transition-state theory on RPBE//r2SCAN+rVV10 predicts that the etch step (*O)3SiF + HF(g) + iPrOH(g) → (*O)2SiF2 + *OH + CH3(CH(CH3)(OH))(g) (HF breaking the Si-O back bond, with iPrOH as the proton's relay) on a-SiO2 (4.1 OH/nm²) (at the silicon atom that originally has one 1.58 Å Si-F bond and 1.60, 1.61 and 1.63 Å Si-O bonds, losing the 1.61 Å bond, 1.45 nm² per cell) (remark: r2SCAN+rVV10 missed its lab check on barriers; a higher saddle may lie on the way; one patch of a glass that a learned potential made; one site of one small amorphous model; the reference surface relaxed to a lower form; the surface is metastable, as it has a lower form) has a log10 of the rate constant of crossing the barrier in s⁻¹ (from the adsorbed state, 25 °C) of -7.8, a log10 of the rate constant of crossing the barrier in s⁻¹ (from the adsorbed state, 250 °C) of 0.7 and a log10 of the rate constant of crossing the barrier in s⁻¹ (from the adsorbed state, 600 °C) of 5.3. transition-state theory on HSE06-D3(BJ)//r2SCAN+rVV10 with a ωB97M-V cluster correction gives the reaction N-H* + Ga(NMe2)3 → N-Ga(NMe2)2* + HNMe2 (first ligand exchange) on NH2/NH-terminated β-Si3N4(0001) (6.0 and 6.0 nm⁻², respectively) (lateral cell size 1.50 nm²) (remark: r2SCAN+rVV10 missed its lab check on barriers) a log10 of the rate constant of crossing the barrier in s⁻¹ (from the adsorbed state, 100 °C) of 3.8, a log10 of the rate constant of crossing the barrier in s⁻¹ (from the adsorbed state, 200 °C) of 5.7, a log10 of the rate constant of crossing the barrier in s⁻¹ (from the adsorbed state, 300 °C) of 7.0 and a log10 of the rate constant of crossing the barrier in s⁻¹ (from the adsorbed state, 400 °C) of 7.8. transition-state theory on ωB97M-V//r2SCAN+rVV10 gives the reaction S-H* + Si2Cl6 → S-Si(SiCl3)Cl2* + HCl (first ligand exchange; SiCl3 = trichlorosilyl) on Ge(100)-(2×1), with one SH and one H on each dimer, and every SH on the same side of the row (1.28 nm² cell) (remark: r2SCAN+rVV10 missed its lab check on barriers) a log10 of the rate constant of crossing the barrier in s⁻¹ (from the adsorbed state, 300 °C) of 4.2 and a log10 of the rate constant of crossing the barrier in s⁻¹ (from the adsorbed state, 400 °C) of 5.3. transition-state theory on HSE06-D3(BJ)//r2SCAN+rVV10 gives the reaction F* + H* → HF(g) (recombinative desorption) at the two atoms of one dimer (Si-F and Si-H) on otherwise Cl-terminated Si(001)-(2×1) (lateral cell size 2.36 nm²) (remark: r2SCAN+rVV10 missed its lab check on barriers; the products lie above the transition state; the saddle may be that of another motion) a log10 of the rate constant of crossing the barrier in s⁻¹ (400 °C) of -6.4, a log10 of the rate constant of crossing the barrier in s⁻¹ (600 °C) of -1.6, a log10 of the rate constant of crossing the barrier in s⁻¹ (800 °C) of 1.4 and a log10 of the rate constant of crossing the barrier in s⁻¹ (1000 °C) of 3.4.